DFT results

Task: estimate the r2SCAN+rVV10 result for the 180-degree domain wall lying in (010) in ferroelectric Pca21 ZrO₂ (Pbca-like wall (tetragonal pattern reversed, polar layers in register), -3% biaxial strain across the polar axis) (remark: not checked against measurements).
Answer: wall energy -80.8 mJ/m², barrier for the whole wall to move one step, with oxygen staying in its cation tetrahedron 364.3 mJ/m², critical field for rigid domain-wall motion at 0 K with oxygen remaining in its cation tetrahedron 20 MV/cm and ΔP across the wall (O staying in its cation tetrahedron) 128.5 μC/cm²

Q: What does r2SCAN+rVV10 give for calcium and tantalum co-doped tetragonal-phase HfO₂ (P42/nmc), at 3.12% and 6.25% of cation sites, respectively (0 GPa, Hf₂₉Ta₂CaO₆₄ quasirandom supercell, single configuration) (remark: the tetragonal cell is distorted, and is tetragonal only on average)?
A: The ρ is 10.351 g/cc and the effective phonon frequency of the polar modes is 261 1/cm.